When Ca substituting for Si in 4H-SiC (4H polytype, quasicubic silicon site, -2 charge state) is calculated with HSE06 (partly with r2SCAN force constants) + T-matrix (remark: not checked against measurements; the defect's scattering is probably a little low; a charged defect's resonance can depend on the cell's size; from a small supercell, whose images affect the defect strongly), the lowest frequency of resonant phonon scattering, identified from phase shifts, sharp or broad is 4.9 THz.
We ran PBEsol ΔSCF on r2SCAN geometries on Be substituting for Ga neighboring Si substituting for Ga in β-Ga2O3 [C2/m] (charge 0, on the Ga site with 4 O at 1.84 to 1.87 Å, atom: O with 1 Si at 1.64 Å, 1 Be at 1.78 Å and 1 Ga at 2.02 Å, 1.6 Å from the defect) (remark: such values missed their lab check) and found that its ΔEB(O 1s) relative to the same site in the perfect lattice is 0.26 eV and its O 1s binding energy minus its site-averaged value in the defect-free lattice is 0.37 eV.
When a Si dangling bond with threefold C back-bonding near the nitrided SiO2/4H-SiC interfaces on the polar c-plane faces (0.7 Å into the 4H-SiC from interface 1, the Si face, (0001), of 4H-SiC against nitrided SiO2, total charge 0, reaction: Si• + NH3 → Si-NH2 + H) is calculated with RPBE (remark: one path at one site in one model; the bonds that change differ from those named; not checked against measurements), the apparent activation energy relative to the separated neutral dangling bond and gas-phase NH3 is 1.44 eV and the EFS − E(DB⁰) − E(NH3, gas) is 1.41 eV.
We ran r2SCAN-D4//ωB97X-D3(BJ) on Ir(Me-amd)(CO)2(g) + HCOOH(g) → Ir(HCOO)(CO)2(g) + HMe-amd(g) (HMe-amd: N,N'-dimethylacetamidine, Me-amd: N,N'-dimethylacetamidinate) (remark: the same calculation in ωB97M-V missed its lab check on transition metals' reaction enthalpies) and found that its heat of reaction ΔH at 298 K is 30.5 kJ/mol.
When Ti on the Si site at the (111) twin boundary in MnP-type NiSi (number of solute atoms per unit GB area = 0.88 nm⁻²) is calculated with r²SCAN, the nearest-neighbour Ti–Ni spacing (minimum) is 2.38 Å, the nearest-neighbour Ti–Si spacing (minimum) is 2.71 Å and the GB expansion along the plane normal, referenced to the clean GB is 0.02 Å.
When a Ga atom (bonded to 4 O at 1.81 to 1.88 Å) in amorphous oxide with a metal composition of In:Ga:Zn = 1:1:2 (undefected host, quenched structure no. 8) is calculated with r2SCAN with semicore states (remark: such values missed their lab check; a learned potential made the glass), the quadrupole interaction constant C_Q of the ⁷¹Ga nucleus is -13.1 MHz.
When Ta on S's site in free-standing monolayer 2H-MoS2 is calculated with rev-vdW-DF2 (remark: such values missed their lab check), the donor level (+/0) above Ev is 1.01 eV, the donor level (+/0) below Ec is 0.72 eV, the ε(+1/0) vs. vacuum is -5.15 eV, the acceptor level (0/−) above Ev is 1.79 eV, the acceptor level (0/−) below Ec is -0.06 eV and the ε(0/-1) vs. vacuum is -4.37 eV.
When the hcp Ru (11-23)[1-100] symmetrical tilt grain boundary containing F (substituted for Ru, areal solute concentration 3.63 atoms/nm²) is calculated with r²SCAN (remark: the solute changed the boundary's structure), the nearest-neighbour F–Ru spacing (minimum) is 2.19 Å, the QTAIM (Bader) atomic charge of the F solute is -0.72 e and the GB expansion along the plane normal, referenced to the clean GB is -0.17 Å.
We ran PBEsol ΔSCF on r2SCAN+rVV10 geometries on a Cl atom (bonded to 2 Zn of the surface) of reacted SiCl4 (split into Cl3Si (on O) and Cl (on Zn)) on fluorinated wurtzite ZnO(10-10), with 11.9 F per nm² (coverage 0.75 per nm²) (remark: not checked against measurements; the surface is metastable, as it has a lower form; other products may be lower) and found that its Cl 2p3/2 core-level shift (CLS) from the line of Cl bound to Si in gas-phase SiCl4 is -1.19 eV.
When an O atom (bonded to 2 In and 1 Ga; 3.92 Å from the defect) at interstitial H (charge -1; as a hydroxyl; nearest metals In at 2.5 Å, In at 2.5 Å, In at 2.8 Å, In at 3.0 Å and In at 3.3 Å) in a-InGaO (In:Ga = 3:1) is calculated with HSE06 on r2SCAN geometries (remark: such values missed their lab check; a learned potential made the glass; it may ionize in a larger cell; metals trap two of the electrons, and in HSE06 such forms are almost never as stable as charge +1; includes a lasting rearrangement of the glass), the ¹⁷O QCC (C_Q) is 4.76 MHz.
When Nb substituting for Cu in cuprite (Cu2O) is calculated with r2SCAN with HSE06 band edges (remark: spin-orbit coupling matters here, and is left out; less sure for a partly filled d or f shell; a charge may not be stable), the acceptor level (0/−) above Ev is 1.80 eV, the acceptor level (0/−) below Ec is 0.23 eV, the double acceptor level (−/2−) above Ev is 1.93 eV and the double acceptor level (−/2−) below Ec is 0.10 eV.
We ran rev-vdW-DF2 on a stack of 5 WS2 monolayers in AbA BcB CaC BcB CaC order (stacking sequence read from the bottom up, capital letters denote anions) (remark: not checked against measurements; this method probably binds layers somewhat too strongly) and found that its interlayer binding energy Eb per interface is 22.54 meV Å⁻².
We ran dielectric-dependent r2SCAN hybrid on r2SCAN geometries on Zr on Si's site at the 90° Shockley partial in Si [Fd-3m] (Burgers vector 1/6⟨112⟩, line along ⟨110⟩, glide plane (111), core structure: glide set, with the double-period reconstruction, one defect per 15.4 Å of line) (remark: the same calculation in r2SCAN missed its lab check) and found that its segregation energy to the dislocation for charge state 0, sign chosen so that positive means attraction is 1.48 eV.
We ran RPBE//rev-vdW-DF2 on the cyclo[CH2CH2CH2CH2CH2CH2CH2CH2] surface species on rhodium (100) (remark: the same calculation in rev-vdW-DF2 missed its lab check) and found that its adsorption energy E_ads (negative = bound) is 0.48 eV and its ΔE_form (ref. CH4(g) and H2(g)) is 7.27 eV.
We ran GGA-PBEsol on Mg_6 on one layer of hexagonal BN (h-BN) (most stable configuration found, no reaction with the surface) (remark: the same calculation in r2SCAN+rVV10 missed its lab check; a larger cell may hold a lower, longer shape) and found that its binding energy per atom relative to isolated adatoms (positive = bound) is 0.47 eV, its E_(N−1) + E1 − EN (adsorbed clusters and isolated adatom) is 0.59 eV, its formation energy per atom relative to the bulk metal is 1.18 eV, its Eb/n relative to isolated gas-phase atoms (positive = bound) is 0.53 eV, its fragmentation energy into adsorbed clusters of 4 and 2 atoms is 0.90 eV and its fragmentation energy into adsorbed clusters of 3 and 3 atoms is 1.41 eV.
We ran rev-vdW-DF2 on Al(C2H5)(ads) on Ni2Al3(10-11) with Al termination and found that its d_min(Al_ads-Al_surf) is 2.60 Å, its d(Al–C) in the adsorbate is 1.99 Å, its d(C–H) in the adsorbate is 1.10 Å and its d(C–C) in the adsorbate is 1.53 Å.
When the band of the C-H stretch of CH bonded to two C and Ru (5 modes per cell) at the reacting site after the step RuCp2 → Ru(C5H5)* + C5H5* on Ir(111)-(2×2)-O (fcc hollow, 1/4 ML) (lateral cell size 1.0 nm²) is calculated with r2SCAN+rVV10 (remark: such values missed their lab check in r2SCAN+rVV10; the product may have lower forms), the harmonic wave number of the lowest-energy mode in the band is 3205 cm^-1 and the harmonic wavenumber of the highest mode in the band is 3234 cm^-1.
We ran HSE on defect complex of C_O and H near the interface of amorphous Al2O3 on amorphous InGaZnO4 (1.2 Å from interface 1 on the amorphous InGaZnO4 side) (remark: one site in one model; includes a wider rearrangement of the stack; not checked against measurements) and found that its Eb(H) at constant q = +4 (vs. free H atom, Eb > 0 means bound) is 1.19 eV and its Eb(H) at constant q = +3 (vs. free H atom, Eb > 0 means bound) is 3.44 eV.
When Ga substituting for Al neighboring Zn substituting for Al in AlN (charge -1, atom: Ga with 4 N at 1.91 to 1.96 Å, part of the defect) is calculated with PBEsol ΔSCF on r2SCAN geometries (remark: such values missed their lab check, which had only other elements), the Ga 2p binding energy minus that of gallium substituting for aluminum in charge state 0 is -0.60 eV.
When vacancy-assisted Ge migration in WC [P-6m2] (substitutional on the C site, paired with V_C) is calculated with r²SCAN, the Bader charge on Ge at the saddle point is -0.21 e, the μ(Ge) at the transition state is 0 μB, the saddle-point relaxation volume is 12.0 Å3, the closest Ge-C contact in the saddle-point configuration is 2.00 Å and the closest Ge-W contact in the saddle-point configuration is 2.30 Å.
When a shorted capacitor of tetragonal (P4mm) PbTiO3 (001) between Al(001) electrodes (16 cation planes thick, ending in TiO2 below and PbO above, fcc Al strained to fit the film, abrupt single-domain model, polarized toward the top interface, planes counted from the interface that the polarization points away from) is calculated with r2SCAN+rVV10 (remark: not checked against measurements), the cation–anion polar displacement along the film normal in cation plane 7 is 0.37 Å, the cation–anion polar displacement along the film normal in cation plane 8 is 0.53 Å, the cation–anion polar displacement along the film normal in cation plane 9 is 0.37 Å, the cation–anion polar displacement along the film normal in cation plane 10 is 0.53 Å, the cation–anion polar displacement along the film normal in cation plane 11 is 0.37 Å and the cation–anion polar displacement along the film normal in cation plane 12 is 0.53 Å.
When Mo substituting for B in zinc-blende BP (charge state q = 0, spin S = 1/2) is calculated with HSE (remark: rough, as its electronic state depends on the k-points; the force constants are rough), the on-site IFC of Mo (softest axis) is 24.9 eV/Å², the Mo self-force constant in the principal direction of intermediate stiffness is 26.4 eV/Å² and the Mo self-force constant along the stiffest principal axis is 26.5 eV/Å².
When the etch step (*Ge)GeHF2 + H2O(g) → *GeH + GeHF2(OH)(g) (H2O breaking the last Ge-Ge back bond) on Ge(111) surface with each topmost Ge atom bonded to one H atom (periodic slab with a lateral area of 1.25 nm²) is calculated with r2SCAN+rVV10, the Ge-O distance at the transition state (a bond that the reaction forms) is 1.89 Å, the Ge-H distance at the transition state (a bond that the reaction forms) is 1.95 Å, the oxygen–hydrogen separation in the transition state for the bond that breaks is 1.16 Å, the TS bond distance of the Ge–Ge bond cleaved in the reaction is 3.08 Å and the TS imag. freq. (lower limit) is 841 cm^-1.
We ran PBEsol ΔSCF on r2SCAN+rVV10 geometries on a C atom (in C6H14N; bonded to 3 H and C; one of 4 alike) of the adsorbed product of the step SiH3(NiPr2) → SiH3* + NiPr2* on bare r-TiO2(110) (rutile phase) (adsorbate coverage of 0.87 per nm²) (remark: its lab check passed, but had no case like this; the product may have lower forms) and found that its C 1s core ionization energy (relative to the vacuum level of the surface with no adsorbate, calibrated using one experimental peak) is 289.92 eV.